DFT results

| Compound | Case | Theory | Remark | Lower bound on the uptake rate on W(110) relative to that on Si3N4 at 550 °C, as log10 | Upper bound for the uptake rate on W(110) relative to that on Si3N4, as log10, at 550 °C |
|---|---|---|---|---|---|
| bare W(110) versus amorphous Si3N4 with surface densities of 4.3 nm⁻² NH2 and 4.3 nm⁻² NH | initial uptake of MoF6 after the inhibitor 3-hexyne (100 Pa; a layer with a one-molecule gap in each cell wherever it stays), precursor partial pressure 10 Pa | transition-state theory on optB88-vdW//r²SCAN+rVV10 (no better than guessing on published processes) | r2SCAN+rVV10 missed its lab check on sticking probabilities; first steps on ideal surfaces, not a film's selectivity; one patch of a glass that a learned potential made; the limits are for a further step that takes 1 s or no time; the slab has a lower form; this approach missed its lab check on selectivity; uptake on W(110) may be too high | 1.4 | 2.4 |